DFT results

ferroelectric orthorhombic hafnium oxide, W_Hf defect, charge +1, spin 1/2, about C1 symmetry, nucleus: Hf with 7 O at 2.03 to 2.30 Å, 3.93 Å from the atom with the most spin | r2SCAN on HSE06 geometries (remark: hardly checked against measurements for such a metal; the electron may be partly the host's own; the isotropic part lacks core polarization) | isotropic component of the ¹⁷⁷Hf hyperfine tensor: 6.23 MHz | ¹⁷⁷Hf anisotropic hyperfine parameter b (A∥ = a + 2b): 0.57 MHz